Calculated properties

HfZrIr2Sn2 (Pmn21); DFT (LDA); density of states within about 0.4 eV of the Fermi level: 0.496 states/eV per atom
Au9Sn (C2/m), (100) surface, 14.0 Å film; DFT-HSE06 (remark: doubtful); density of states within about 0.2 eV of the Fermi level: 0.225 states/eV per atom